DFT results

TiAg<sub>2</sub>Cu<sub>2</sub>Te<sub>4</sub> (C2); HSE; energy at which optical absorption first reaches 10 per micrometre 2.135 eV; 589 nm reflectivity 36.04 %; refractive index n (λ = 589 nm) 3.961; extinction coefficient κ (λ = 589 nm) 0.398; refractive index n (λ = 193 nm) 2.174; extinction coefficient κ (λ = 193 nm) 1.858
CrIn<sub>2</sub>O<sub>6</sub> (I-42m); r²SCAN; energy at which optical absorption first reaches 10 per micrometre 2.721 eV; 589 nm reflectivity 20.66 %; refractive index n (λ = 589 nm) 2.666; extinction coefficient κ (λ = 589 nm) 0.000; refractive index n (λ = 193 nm) 2.025
SrH<sub>2</sub>F<sub>4</sub> (Fddd); GGA-PBEsol; energy at which optical absorption first reaches 10 per micrometre 8.474 eV; 589 nm reflectivity 3.213 %; refractive index n (λ = 589 nm) 1.437; extinction coefficient κ (λ = 589 nm) 0.000; refractive index n (λ = 193 nm) 1.536; extinction coefficient κ (λ = 193 nm) 0.000
Ge2Mg2Se2STe (Cm); GGA-PBEsol; energy at which optical absorption first reaches 10 per micrometre 1.442 eV; 589 nm reflectivity 54.92 %; refractive index n (λ = 589 nm) 4.719; extinction coefficient κ (λ = 589 nm) 3.027; refractive index n (λ = 193 nm) 1.627; extinction coefficient κ (λ = 193 nm) 2.075
Al<sub>2</sub>CaO<sub>4</sub> (P2<sub>1</sub>/m); HSE; energy at which optical absorption first reaches 10 per micrometre 7.607 eV; 589 nm reflectivity 6.608 %; refractive index n (λ = 589 nm) 1.692; extinction coefficient κ (λ = 589 nm) 0.000; refractive index n (λ = 193 nm) 1.875; extinction coefficient κ (λ = 193 nm) 0.000; vs experimental value: Al2CaO4 (P21/c): refractive index = 1.643 (at 589 nm, single value)
Ag<sub>3</sub>NaRa<sub>2</sub>Si<sub>2</sub>S<sub>8</sub> (P2); HSE; energy at which optical absorption first reaches 10 per micrometre 3.982 eV; 589 nm reflectivity 17.71 %; refractive index n (λ = 589 nm) 2.453; extinction coefficient κ (λ = 589 nm) 0.000; refractive index n (λ = 193 nm) 2.729; extinction coefficient κ (λ = 193 nm) 1.479
Cu2ZnSiSe4 (Fmm2); HSE03; energy at which optical absorption first reaches 10 per micrometre 2.467 eV; 589 nm reflectivity 28.08 %; refractive index n (λ = 589 nm) 3.214; extinction coefficient κ (λ = 589 nm) 0.342; refractive index n (λ = 193 nm) 2.438; extinction coefficient κ (λ = 193 nm) 1.888
SnPbGe4Si10 (Amm2); mBJ; energy at which optical absorption first reaches 10 per micrometre 2.289 eV; 589 nm reflectivity 39.74 %; refractive index n (λ = 589 nm) 4.400; extinction coefficient κ (λ = 589 nm) 0.220; refractive index n (λ = 193 nm) 1.020; extinction coefficient κ (λ = 193 nm) 2.576
Zn<sub>2</sub>MgSe<sub>2</sub>S (Cm); GGA-PBEsol; energy at which optical absorption first reaches 10 per micrometre 3.216 eV; 589 nm reflectivity 23.41 %; refractive index n (λ = 589 nm) 2.860; extinction coefficient κ (λ = 589 nm) 0.196; refractive index n (λ = 193 nm) 2.060; extinction coefficient κ (λ = 193 nm) 1.770
Se<sub>4</sub>TeO (C2); HSE (remark: doubtful); energy at which optical absorption first reaches 10 per micrometre 2.042 eV; refractive index n (λ = 589 nm) 4.616
Bi2YInO6 (Pc); GGA-PBEsol; energy at which optical absorption first reaches 10 per micrometre 3.202 eV; 589 nm reflectivity 20.81 %; refractive index n (λ = 589 nm) 2.678; extinction coefficient κ (λ = 589 nm) 0.000; refractive index n (λ = 193 nm) 1.991; extinction coefficient κ (λ = 193 nm) 1.623
BSe (R-3m); HSE12; energy at which optical absorption first reaches 10 per micrometre 4.488 eV; 589 nm reflectivity 20.00 %; refractive index n (λ = 589 nm) 2.618; extinction coefficient κ (λ = 589 nm) 0.000; refractive index n (λ = 193 nm) 3.494; extinction coefficient κ (λ = 193 nm) 1.280